{"compound": "amorphous In2O3", "system": "O atom (of a hydroxyl; neighbours In at 2.15 Å (which has 5 O), In at 2.17 Å (5 O), In at 2.52 Å (6 O); H at 0.989 Å; 0.99 Å from the defect) at an O vacancy holding two H (charge +2; as one H on metal and a hydroxyl; the missing O was bonded to 4 In; nearest metals In at 2.0 Å, In at 2.3 Å, In at 2.4 Å, In at 2.9 Å and In at 4.0 Å)", "method": "LAK on r2SCAN geometries", "remark": "such values missed their lab check; a learned potential made the glass; the sign means little, as η is near 1", "¹⁷O NMR quadrupolar coupling parameter C_Q [MHz]": 4.56, "EFG asymmetry parameter η": 0.97}
{"compound": "amorphous InGaZnO4", "system": "O atom (bonded to 1 In and 2 Ga; to 1 In and 3 Ga without the defect; 2.06 Å from the defect) at an O vacancy holding one H (charge -1; as H on metal; the missing O was bonded to 2 Ga and 1 Zn; nearest metals Ga at 1.4 Å, Zn at 1.9 Å, Ga at 2.3 Å, Ga at 3.0 Å and Zn at 3.4 Å)", "method": "LAK on r2SCAN geometries", "remark": "such values missed their lab check; a learned potential made the glass; it may ionize in a larger cell; metals trap two of the electrons, and in HSE06 such forms are almost never as stable as charge +1", "¹⁷O NMR quadrupolar coupling parameter C_Q [MHz]": 1.97}
{"compound": "amorphous phase of In-Ga-Zn-O with 2:1:3 cation stoichiometry", "system": "O atom (bonded to 2 In, 1 Ga and 1 Zn; 3.66 Å from the defect) at interstitial H (charge -1; as H on metal; nearest metals Zn at 1.7 Å, Zn at 1.9 Å, Zn at 2.5 Å, Zn at 2.8 Å and Zn at 3.1 Å)", "method": "r2SCAN", "remark": "such values missed their lab check; a learned potential made the glass; usually not the lowest form at this charge; includes a lasting rearrangement of the glass", "¹⁷O NMR quadrupolar coupling parameter C_Q [MHz]": -1.56, "EFG asymmetry parameter η": 0.85}
{"compound": "a-In-Ga-O (cation ratio In:Ga = 2:1)", "system": "O atom (bonded to 4 In; 3.66 Å from the defect) at interstitial H (charge -1; as a hydroxyl; nearest metals Ga at 2.5 Å, In at 2.7 Å, In at 2.8 Å, In at 3.0 Å and In at 3.1 Å)", "method": "HSE06 on r2SCAN geometries", "remark": "such values missed their lab check; a learned potential made the glass; it may ionize in a larger cell; metals trap two of the electrons, and in HSE06 such forms are almost never as stable as charge +1; includes a lasting rearrangement of the glass", "¹⁷O NMR quadrupolar coupling parameter C_Q [MHz]": 1.87}
{"compound": "amorphous phase of In-Ga-Zn-O with 2:3:1 cation stoichiometry", "system": "O atom (bonded to 2 Ga and 1 Zn; to 2 Ga and 2 Zn without the defect; 1.77 Å from the defect) at an O vacancy (charge 0; the missing O was bonded to 2 Ga and 1 Zn; nearest metals Ga at 0.9 Å, Ga at 2.0 Å, Zn at 2.2 Å, Zn at 2.9 Å and Ga at 3.2 Å)", "method": "HSE06 on r2SCAN geometries", "remark": "such values missed their lab check; a learned potential made the glass; includes a lasting rearrangement of the glass; the sign means little, as η is near 1", "¹⁷O NMR quadrupolar coupling parameter C_Q [MHz]": 3.79}
{"compound": "amorphous Ga2O3", "system": "O atom (bonded to 3 Ga; 2.67 Å from the defect) (the higher in coupling of 2 such) at an O vacancy holding two H (charge 0; as two H on metals; the missing O was bonded to 3 Ga; nearest metals Ga at 1.8 Å, Ga at 1.9 Å, Ga at 2.0 Å, Ga at 2.8 Å and Ga at 3.2 Å)", "method": "LAK on r2SCAN geometries", "remark": "such values missed their lab check; a learned potential made the glass", "¹⁷O NMR quadrupolar coupling parameter C_Q [MHz]": 6.92}
{"compound": "amorphous In-Ga-Zn oxide (In:Ga:Zn = 1:4:1)", "system": "O atom (bonded to 1 In and 2 Ga at 1.87 to 2.02 Å), defect-free, quenched sample 6", "method": "r2SCAN with semicore states", "remark": "such values missed their lab check; a learned potential made the glass", "¹⁷O NMR quadrupolar coupling parameter C_Q [MHz]": 6.27}
{"compound": "amorphous phase of In-Ga-Zn-O with 10:1:1 cation stoichiometry", "system": "O atom (bonded to 2 In and 1 Ga; 3.45 Å from the defect) at an O vacancy (charge 0; the missing O was bonded to 4 In; nearest metals In at 1.5 Å, In at 1.9 Å, In at 2.4 Å, In at 2.6 Å and In at 3.7 Å)", "method": "r2SCAN", "remark": "such values missed their lab check; a learned potential made the glass; includes a lasting rearrangement of the glass; the sign means little, as η is near 1", "¹⁷O NMR quadrupolar coupling parameter C_Q [MHz]": 3.92, "EFG asymmetry parameter η": 0.90}
{"compound": "amorphous Ga-Zn oxide (Ga:Zn = 5:1)", "system": "O atom (bonded to 3 Ga at 1.88 to 1.91 Å), defect-free, quenched sample 5", "method": "LAK on r2SCAN geometries", "remark": "such values missed their lab check; a learned potential made the glass", "¹⁷O NMR quadrupolar coupling parameter C_Q [MHz]": 5.60}
{"compound": "amorphous Ga-Zn oxide (Ga:Zn = 1:1)", "system": "O atom (bonded to 1 Ga and 3 Zn at 1.92 to 2.00 Å), defect-free, quenched sample 3", "method": "r2SCAN with semicore states", "remark": "such values missed their lab check; a learned potential made the glass", "¹⁷O NMR quadrupolar coupling parameter C_Q [MHz]": -1.90}
{"compound": "a-In-Ga-O (cation ratio In:Ga = 3:1)", "system": "O atom (bonded to 3 In and 1 Ga; 2.65 Å from the defect) at interstitial H (charge -1; as a hydroxyl; nearest metals In at 2.4 Å, In at 2.6 Å, In at 2.8 Å, In at 2.8 Å and In at 3.5 Å)", "method": "LAK on r2SCAN geometries", "remark": "such values missed their lab check; a learned potential made the glass; it may ionize in a larger cell; metals trap two of the electrons, and in HSE06 such forms are almost never as stable as charge +1; includes a lasting rearrangement of the glass", "¹⁷O NMR quadrupolar coupling parameter C_Q [MHz]": 2.33}
{"compound": "amorphous phase of In-Ga-Zn-O with 4:1:1 cation stoichiometry", "system": "O atom (bonded to 2 In and 1 Ga; 2.70 Å from the defect) at an O vacancy with one H 2.5 Å away (charge -1; as H on metal; the missing O was bonded to 4 In; the metals nearest to the vacant site are In at 1.9 Å, In at 2.0 Å, In at 2.0 Å, In at 2.4 Å and In at 3.7 Å)", "method": "r2SCAN", "remark": "such values missed their lab check; a learned potential made the glass; the structure isn't a minimum in HSE06; it may ionize in a larger cell; metals trap two of the electrons, and in HSE06 such forms are almost never as stable as charge +1; includes a lasting rearrangement of the glass", "¹⁷O NMR quadrupolar coupling parameter C_Q [MHz]": 6.17, "EFG asymmetry parameter η": 0.24}
{"compound": "amorphous In-Ga-Zn oxide (In:Ga:Zn = 2:1:2)", "system": "O atom (bonded to 2 In and 1 Ga; 3.53 Å from the defect) at an O vacancy (charge +2; the missing O was bonded to 1 In and 3 Zn; nearest metals Zn at 1.9 Å, Zn at 2.4 Å, Zn at 2.4 Å, In at 2.6 Å and Zn at 3.1 Å)", "method": "LAK on r2SCAN geometries", "remark": "such values missed their lab check; a learned potential made the glass", "¹⁷O NMR quadrupolar coupling parameter C_Q [MHz]": 4.76}
{"compound": "a-In-Zn-O (cation ratio In:Zn = 5:1)", "system": "O atom (bonded to 3 In; 3.46 Å from the defect) at an O vacancy holding two H (charge 0; as two H on metals; the missing O was bonded to 3 In; nearest metals In at 2.0 Å, In at 2.1 Å, In at 2.2 Å, In at 3.3 Å and Zn at 3.3 Å)", "method": "HSE06 on r2SCAN geometries", "remark": "such values missed their lab check; a learned potential made the glass", "¹⁷O NMR quadrupolar coupling parameter C_Q [MHz]": 3.83}
{"compound": "amorphous phase of In-Ga-Zn-O with 1:1:2 cation stoichiometry", "system": "O atom (neighbours Zn at 2.00 Å (which has 4 O), Zn at 2.02 Å (4 O), Zn at 2.03 Å (4 O), In at 2.17 Å (6 O); 3.62 Å from the defect) at an O vacancy with one H 3.4 Å away (charge -1; as H on metal; the missing O was bonded to 1 Ga and 3 Zn; the metals nearest to the vacant site are Zn at 1.5 Å, Ga at 1.6 Å, Zn at 2.8 Å, Zn at 3.3 Å and Zn at 3.4 Å)", "method": "HSE06 on r2SCAN geometries", "remark": "such values missed their lab check; a learned potential made the glass; metals trap two of the electrons, and in HSE06 such forms are almost never as stable as charge +1", "¹⁷O NMR quadrupolar coupling parameter C_Q [MHz]": -1.34, "EFG asymmetry parameter η": 0.29}
{"compound": "a-In-Ga-O (cation ratio In:Ga = 1:2)", "system": "O atom (bonded to 1 In and 3 Ga; to 1 In and 2 Ga without the defect; 3.81 Å from the defect) at an O vacancy holding one H (charge +1; as H on metal; the missing O was bonded to 1 In and 2 Ga; nearest metals Ga at 1.9 Å, In at 2.2 Å, Ga at 2.3 Å, Ga at 3.1 Å and Ga at 3.7 Å)", "method": "LAK on r2SCAN geometries", "remark": "such values missed their lab check; a learned potential made the glass", "¹⁷O NMR quadrupolar coupling parameter C_Q [MHz]": 2.57}
{"compound": "amorphous phase of In-Ga-Zn-O with 3:1:1 cation stoichiometry", "system": "O atom (bonded to 2 In and 1 Zn; 2.44 Å from the defect) at interstitial H (charge -1; as a hydroxyl; nearest metals In at 2.4 Å, In at 2.7 Å, In at 2.7 Å, In at 3.0 Å and Ga at 3.2 Å)", "method": "LAK on r2SCAN geometries", "remark": "such values missed their lab check; a learned potential made the glass; the structure isn't a minimum in HSE06; it may ionize in a larger cell; metals trap two of the electrons, and in HSE06 such forms are almost never as stable as charge +1; the sign means little, as η is near 1", "¹⁷O NMR quadrupolar coupling parameter C_Q [MHz]": -4.70}
{"compound": "a-In-Ga-O (cation ratio In:Ga = 1:1)", "system": "O atom (bonded to 2 In and 1 Ga; 3.60 Å from the defect) at an O vacancy (charge 0; the missing O was bonded to 3 In and 1 Ga; nearest metals In at 1.7 Å, Ga at 1.8 Å, In at 2.2 Å, In at 2.6 Å and Ga at 3.0 Å)", "method": "LAK on r2SCAN geometries", "remark": "such values missed their lab check; a learned potential made the glass", "¹⁷O NMR quadrupolar coupling parameter C_Q [MHz]": 4.20}
{"compound": "amorphous Ga-Zn oxide (Ga:Zn = 1:5)", "system": "O atom (bonded to 1 Ga and 2 Zn; 2.92 Å from the defect) at interstitial H (charge -1; as a hydroxyl; nearest metals Zn at 2.2 Å, Zn at 2.3 Å, Zn at 2.3 Å, Zn at 2.4 Å and Zn at 2.5 Å)", "method": "HSE06 on r2SCAN geometries", "remark": "such values missed their lab check; a learned potential made the glass; it may ionize in a larger cell; metals trap two of the electrons, and in HSE06 such forms are almost never as stable as charge +1", "¹⁷O NMR quadrupolar coupling parameter C_Q [MHz]": 5.12}
{"compound": "amorphous phase of In-Ga-Zn-O with 1:3:2 cation stoichiometry", "system": "O atom (bonded to 2 In and 1 Ga; 3.01 Å from the defect) at an O vacancy (charge +2; the missing O was bonded to 2 Ga and 1 Zn; nearest metals Ga at 1.9 Å, Zn at 2.1 Å, Ga at 2.6 Å, Ga at 3.2 Å and Zn at 3.3 Å)", "method": "LAK on r2SCAN geometries", "remark": "such values missed their lab check; a learned potential made the glass", "¹⁷O NMR quadrupolar coupling parameter C_Q [MHz]": 3.75}
{"compound": "amorphous Ga-Zn oxide (Ga:Zn = 2:1)", "system": "O atom (bonded to 2 Ga and 1 Zn; 2.59 Å from the defect) at interstitial H (charge -1; as a hydroxyl; nearest metals Ga at 2.2 Å, Ga at 2.2 Å, Zn at 2.4 Å, Ga at 2.9 Å and Ga at 3.1 Å)", "method": "r2SCAN", "remark": "such values missed their lab check; a learned potential made the glass; metals trap two of the electrons", "¹⁷O NMR quadrupolar coupling parameter C_Q [MHz]": 4.98, "EFG asymmetry parameter η": 0.61}
{"compound": "amorphous phase of In-Ga-Zn-O with 5:1:6 cation stoichiometry", "system": "O atom (bonded to 2 In, 1 Ga and 1 Zn at 1.88 to 2.25 Å), pristine, quenched model 6", "method": "LAK on r2SCAN geometries", "remark": "such values missed their lab check; a learned potential made the glass; the sign means little, as η is near 1", "¹⁷O NMR quadrupolar coupling parameter C_Q [MHz]": 1.71}
{"compound": "amorphous In-Zn oxide (In:Zn = 1:2)", "system": "O atom (bonded to 1 In and 3 Zn; 2.54 Å from the defect) at interstitial H (charge -1; as a hydroxyl; nearest metals Zn at 2.5 Å, Zn at 2.6 Å, Zn at 2.7 Å, Zn at 2.8 Å and Zn at 2.9 Å)", "method": "HSE06 on r2SCAN geometries", "remark": "such values missed their lab check; a learned potential made the glass; it may ionize in a larger cell; metals trap two of the electrons, and in HSE06 such forms are almost never as stable as charge +1; includes a lasting rearrangement of the glass", "¹⁷O NMR quadrupolar coupling parameter C_Q [MHz]": -1.47}
{"compound": "amorphous In-Zn oxide (In:Zn = 2:1)", "system": "O atom (bonded to 4 In; 3.76 Å from the defect) at an O vacancy (charge 0; the missing O was bonded to 3 In; nearest metals In at 1.9 Å, In at 2.0 Å, In at 2.5 Å, Zn at 3.0 Å and Zn at 3.1 Å)", "method": "LAK on r2SCAN geometries", "remark": "such values missed their lab check; a learned potential made the glass", "¹⁷O NMR quadrupolar coupling parameter C_Q [MHz]": 2.55}
{"compound": "amorphous phase of In-Ga-Zn-O with 3:2:1 cation stoichiometry", "system": "O atom (bonded to 2 In and 1 Ga; 2.62 Å from the defect) at interstitial H (charge -1; as H on metal; nearest metals In at 1.9 Å, In at 1.9 Å, Zn at 2.3 Å, In at 2.7 Å and Ga at 3.3 Å)", "method": "HSE06 on r2SCAN geometries", "remark": "such values missed their lab check; a learned potential made the glass; usually not the lowest form at this charge", "¹⁷O NMR quadrupolar coupling parameter C_Q [MHz]": 4.50}
{"compound": "a-In-Ga-O (cation ratio In:Ga = 1:5)", "system": "O atom (bonded to 3 Ga; 2.74 Å from the defect) at interstitial H (charge -1; as a hydroxyl; nearest metals Ga at 2.5 Å, In at 2.7 Å, Ga at 2.7 Å, Ga at 2.9 Å and Ga at 2.9 Å)", "method": "HSE06 on r2SCAN geometries", "remark": "such values missed their lab check; a learned potential made the glass; metals trap two of the electrons, and in HSE06 such forms are almost never as stable as charge +1", "¹⁷O NMR quadrupolar coupling parameter C_Q [MHz]": 5.82}
{"compound": "a-In-Zn-O (cation ratio In:Zn = 1:5)", "system": "O atom (bonded to 4 Zn at 1.92 to 2.03 Å) (the higher in coupling of 2 such), pristine, quenched model 3", "method": "LAK on r2SCAN geometries", "remark": "such values missed their lab check; a learned potential made the glass; the sign means little, as η is near 1", "¹⁷O NMR quadrupolar coupling parameter C_Q [MHz]": -1.55}
{"compound": "amorphous phase of In-Ga-Zn-O with 5:1:3 cation stoichiometry", "system": "O atom (bonded to 2 In and 2 Zn; 3.34 Å from the defect) at an O vacancy holding one H (charge -1; as H on metal; the missing O was bonded to 2 In and 2 Zn; nearest metals In at 1.7 Å, In at 2.0 Å, Zn at 2.3 Å, Zn at 2.9 Å and Ga at 3.6 Å)", "method": "HSE06 on r2SCAN geometries", "remark": "such values missed their lab check; a learned potential made the glass; it may ionize in a larger cell; metals trap two of the electrons, and in HSE06 such forms are almost never as stable as charge +1", "¹⁷O NMR quadrupolar coupling parameter C_Q [MHz]": 2.75}
{"compound": "amorphous phase of In-Ga-Zn-O with 1:2:1 cation stoichiometry", "system": "O atom (bonded to 1 In and 2 Ga; 3.35 Å from the defect) at an O vacancy (charge 0; the missing O was bonded to 2 Ga and 2 Zn; nearest metals Ga at 1.3 Å, Zn at 1.8 Å, Zn at 2.0 Å, Ga at 2.4 Å and Ga at 3.2 Å)", "method": "HSE06 on r2SCAN geometries", "remark": "such values missed their lab check; a learned potential made the glass; includes a lasting rearrangement of the glass; the sign means little, as η is near 1", "¹⁷O NMR quadrupolar coupling parameter C_Q [MHz]": 3.53}
{"compound": "amorphous Ga-Zn oxide (Ga:Zn = 1:2)", "system": "O atom (bonded to 1 Ga and 2 Zn; 2.75 Å from the defect) at interstitial H (charge -1; as H on metal; nearest metals Zn at 1.7 Å, Zn at 1.8 Å, Zn at 2.7 Å, Zn at 3.0 Å and Zn at 3.3 Å)", "method": "LAK on r2SCAN geometries", "remark": "such values missed their lab check; a learned potential made the glass; usually not the lowest form at this charge; includes a lasting rearrangement of the glass", "¹⁷O NMR quadrupolar coupling parameter C_Q [MHz]": 4.18}